Calculated properties

| formula | space group | case | functional | remark | result | observed |
|---|---|---|---|---|---|---|
| one Mo atom filling a monovacancy 4.7 Å beneath the Al(111) surface | - | - | RPBE on rescaled rev-vdW-DF2 geometries | the same calculation in rev-vdW-DF2 missed its lab check on pure metals | Mo-for-Al substitution energy vs. solid molybdenum and aluminum -0.88 eV | - |
| elementary step NH$_{3}$(ads) + O(ads) → NH$_{2}$(ads) + OH(ads) on the Si-terminated (10$\bar{1}$2) surface of TaSi$_{2}$ | - | - | rev-vdW-DF2 | the barrier may be too low, as DFT didn't follow the whole path | stretched N-H bond length in the TS geometry (bond breaking) 1.36 Å; forming H-O bond distance at the TS 1.18 Å; imaginary frequency of the transition state (magnitude, rigid slab) 771 cm-1; net adsorbate charge at the transition state from Bader analysis -1.51 e; ZPVE correction to the forward barrier height -0.13 eV | - |
| (01$\bar{1}$9) titanium surface | P6$_{3}$/mmc | unreconstructed (0001) vicinal | PBEsol | not checked against measurements | work function φ 4.1 eV | Ti (hcp, P63/mmc): work function = 4.33 eV |
| the aqueous conversion of [Zn(C2O4)(H2O)4] (octahedral, singlet, ligand bound by 2 carboxyl O) to [Zn(C2O4)(H2O)3] (trigonal bipyramidal, singlet, ligand bound by 2 carboxyl O) | - | balanced by liquid water; ligand, in any protonation state: oxalate | PBE0-D3(BJ)/SMD//B3LYP-D4 with no outer waters | not checked against measurements | ΔG° at 25 °C -2.2 kJ/mol | - |
| reaction CH3OH* → CH3* + OH* on Ir(111) precovered with 1.9 (EtCp) per nm² | - | surface cell area 1.61 nm² | rev-vdW-DF2 | this method missed its lab check on clean surfaces' barriers | E$_{a}$ from the adsorbed reactant 1.91 eV; transition-state energy relative to the separately adsorbed products 2.02 eV; transition-state energy relative to the gas-phase reactant 1.33 eV | - |
| gas-phase reaction Cd(NMe2) → Cd + NMe2 | - | - | PBE0-D3(BJ) | - | Cd-N bond distance to the departing ligand in the reactant complex 2.363 Å; Wiberg-Mayer bond order to the leaving group (total) 0.41; relaxed stretching force constant of the bond being broken 14 N/m; net Bader charge on the leaving group in the reactant -0.22 e; electronic dissociation energy to unrelaxed fragments 20 kJ/mol | - |
| TiN(100) + 16.8 F/nm² (adsorbed on the bare surface) | - | 0.71 nm² surface cell | r2SCAN+rVV10 | a rebuilt layer, which a real surface needn't reach; the slab may be too thin | mean QTAIM charge of added fluorine bonded to 2 neighbouring Ti, with at least one such neighbour more than 0.6 Å above it -0.74 e; average d(F–Ti) (added F bound to 2 Ti, one or more of which sit over 0.6 Å above it) 1.971 Å | - |
| Ru(C$_{2}$H$_{4}$)F$_{4}$/RuAl(100) (Al-terminated) | - | - | r2SCAN+rVV10//rev-vdW-DF2 | the same calculation in rev-vdW-DF2 missed its lab check | ΔE$_{form}$ (ref. Ru(s), CH$_{4}$(g), HF(g), H$_{2}$(g)) -3.67 eV | - |